First-principles data

Q: What does r²SCAN give for Mn2Cr3GaS8 (space group R-3m)?
A: The max. atomic spin moment ms is 4.265 Bohr magnetons.

Q: What does HSE give for the (001) surface of InMnI3 (space group C2/m) (10.6 Å film) (remark: not the ground state)?
A: The max. atomic spin moment ms is 4.464 Bohr magnetons.

Task: estimate the HSEsol result for BaVS3 (space group Cmc21).
Answer: max. atomic spin moment ms 1.077 Bohr magnetons

Task: estimate the r2SCAN+D3(BJ)-ATM result for CuMoO4-III (space group P-1) (remark: not the ground state).
Answer: max. atomic spin moment ms 0.686 Bohr magnetons